RbSnGeSiP3 (C2/m) / r²SCAN+rVV10 / calculated band-gap energy: 1.40 eV
Mg$_{10}$Cd$_4$SnTe$_{16}$ (Pma2, no. 28) / r²SCAN+rVV10 / mass per unit volume: 4.49 g cm⁻³ / E$_{compound}$ − E$_{competing}$ phases: 19 meV per atom / E$_{coh}$: 2.96 eV/atom